DFT results

[r2SCAN on r2SCAN+rVV10 geometries] Br-substituted 2H-WS2 (P63/mmc, 1% of S replaced, N_Br = 3.7×10²⁰ cm⁻³), bulk layered structure, periodically repeated neutral impurities, r2SCAN+rVV10 lattice of the pure host, spin-orbit coupling not included (remark: not checked against measurements; its carriers are neither clearly free nor bound): ratio of doped to pristine conduction band velocity where E_F would lie with one electron per dopant, corrected for the array's zone folding = 0.79, spectral weight retained by the unfolded CB at the energy that one electron per dopant would fill it to = 61 %, Br character of the CB (at E_F for 1 e⁻ per dopant) = 4.8 %, host CB weight on the substitution site before doping (at E_F for one electron per dopant) = 0.3 %
[CCSD(T)//ωB97X-D3(BJ)] gas-phase dissociation TaMeCl2 → TaCl2 + CH3 (remark: not checked against measurements; a ground state's spin is unsure): bond dissociation energy (BDE) at 0 K = 2.96 eV
[rev-vdW-DF2] O at a subsurface interstitial site of the Al/Ir-terminated IrAl(110) surface, 2.0 × 10¹⁴ O atoms/cm², most stable position down to a depth of 2.15 Å: ν_min(O) (lowest of 3 modes, fixed host) = 434 cm^-1, ν_mid(O) (middle of 3 modes, fixed host) = 559 cm^-1, O local vibrational mode (LVM) frequency, highest of three, host frozen = 586 cm^-1
[LAK on r2SCAN geometries] amorphous InGaZnO4, In atom (neighbours O at 2.10, 2.11, 2.13 and 2.33 Å; H at 1.81 Å; nearest metal Ga at 2.91 Å; 1.81 Å from the defect) at interstitial H (charge -1; as H on metal; nearest metals In at 1.8 Å, In at 2.0 Å, Ga at 3.0 Å, Ga at 3.0 Å and In at 3.1 Å) (remark: such values missed their lab check, which had only other elements; a learned potential made the glass; usually not the lowest form at this charge; includes a lasting rearrangement of the glass): C_Q(¹¹⁵In) = -168 MHz, EFG asymmetry parameter η = 0.52
[PBE0-D3(BJ)//ωB97X-D3(BJ)] gaseous OsCl⁻, quintet, anion of: osmium monochloride (remark: the triplet is spin-contaminated, so the true gap may differ much): ΔE_elec(triplet − quintet) = 0.66 eV
[RPBE] diffusion of the Si self-interstitial along the coincidence interface of C54 TiSi2(001) with Si-terminated 3C-SiC(111), 3:7 commensurate surface cells, twist angle 10.7°, in-plane strains of 1.6% and 1% in SiC, axes chosen so that a < b < c (remark: the same calculation in r2SCAN missed its lab check; an idealized interface; may depend on the cell's width): migration barrier E_m, [110] direction = 0.91 eV, in-plane diffusion barrier ⊥ [110] = 0.91 eV, excess migration barrier over bulk for the easiest direction = 0.83 eV, migration barrier in the easiest direction minus the bulk's, plus the segregation energy = 0.04 eV
[a collision-limit estimate on ωB97M-V//PBE0-D3(BJ)] gas-phase reaction HfCl3(Me-amd) → HfCl2(Me-amd) + Cl, Me-amd: N,N'-dimethylacetamidinato (remark: not checked against measurements): maximum possible log10 k∞ at 200 °C, k∞ in s⁻¹ = -39.6, maximum possible log10 k∞ at 300 °C, k∞ in s⁻¹ = -29.8, maximum possible log10 k∞ at 400 °C, k∞ in s⁻¹ = -23.0
[LDA] monoclinic P21/c HfO2, in-plane lattice fixed to the polar phase's (001) plane at -3% biaxial strain, most stable orientation of this phase (remark: not checked against measurements): ΔE relative to the polar Pca2_1 film = -41.9 meV per formula unit
[r2SCAN+rVV10 with HSE06 band edges] 3R-MoS2, Ga_Mo defect (remark: a charge may not be stable; an unsure finite-size correction; this method missed its lab check): E(-3/-2) - E_VBM = 1.33 eV, E_CBM - E(-3/-2) = 0.09 eV
[transition-state theory on RPBE//r2SCAN+rVV10] α-cristobalite SiO2(101) slab with 4.9 surface NH2 sites per nm², reaction N-H* + AlMe3 → N-AlMe2* + CH4 (first ligand exchange), in-plane supercell area of 1.63 nm² (remark: r2SCAN+rVV10 missed its lab check on barriers; the surface is metastable, as it has a lower form): log10 surface reaction rate constant (s⁻¹, from the adsorbed state, 100 °C) = -3.0, log10 surface reaction rate constant (s⁻¹, from the adsorbed state, 200 °C) = 0.1, log10 surface reaction rate constant (s⁻¹, from the adsorbed state, 300 °C) = 2.2, log10 surface reaction rate constant (s⁻¹, from the adsorbed state, 400 °C) = 3.6
[ωB97M-V//ωB97X-D3(BJ)] gas-phase dissociation Ta(NtBu)Cl⁺ → TaCl + NtBu⁺ (rearranged) (remark: not checked against measurements; includes a large, rough spin-orbit shift; a ground state's spin is unsure): fragmentation energy at 0 K = 4.79 eV
[PBEsol on r2SCAN+rVV10 geometries] SrZrO3 crystallized in a perovskite lattice, Pnma phase, (001) film biaxially strained by +2%, pseudocubic setting with a ≤ b (remark: not checked against measurements): a-axis Born effective charge averaged over the Sr atoms = 2.52 e, avg. Sr Born effective charge (BEC, bb component) = 2.52 e, average Born effective charge of Sr along the c axis = 2.42 e, a-axis Born effective charge averaged over the Zr atoms = 5.88 e, avg. Zr Born effective charge (BEC, bb component) = 5.88 e, average Born effective charge of Zr along the c axis = 6.06 e
[PBEsol] TaNiGe (Pnma), r2SCAN structure, axes b < a < c: Sharvin conductance per unit area through the (111) plane = 0.376 ×10¹⁵ S/m²
[ωB97M-V/SMD//B3LYP-D4 with no outer waters] aqueous conversion of [WO2(H3SiO4)(OH)(H2O)2] (distorted octahedral, singlet, ligand bound by 1 O, protonated at O ×3) to [WO(H3SiO4)(OH)3(H2O)] (octahedral, singlet, ligand bound by 1 O, protonated at O ×3), balanced by liquid water; ligand, in any protonation state: silicate (remark: not checked against measurements): Gibbs energy change under standard-state conditions at 25 °C = 14.0 kJ/mol
[r2SCAN on HSE06 geometries] monoclinic ZrO2 (P21/c), C_O-V_O associate, charge -1, spin 1/2, on the O site with 4 Zr at a mean 2.21 Å and the O site with 3 Zr at a mean 2.09 Å, about C1 symmetry, nucleus: Zr with 5 O at 2.07 to 2.32 Å and 1 C at 2.10 Å, 3.47 Å from the atom with the most spin (remark: not checked against measurements): quadrupolar coupling constant of ⁹¹Zr = 43.5 MHz
[harmonic transition-state theory on optB88-vdW//rev-vdW-DF2] reaction W((CH3)3CN)2(N(CH3)2)* → W((CH3)3CN)(N(CH3)2)* + (CH3)3CN* on W(110) (remark: the same calculation in rev-vdW-DF2 missed its lab check on barriers): log10 k_fwd (s⁻¹) at 200 °C = 1.4, log10 k_fwd (s⁻¹) at 300 °C = 3.3, log10 k_fwd (s⁻¹) at 400 °C = 4.7, lg(k_rev/s⁻¹) at 300 °C, site-normalised, unit coverages = -8.0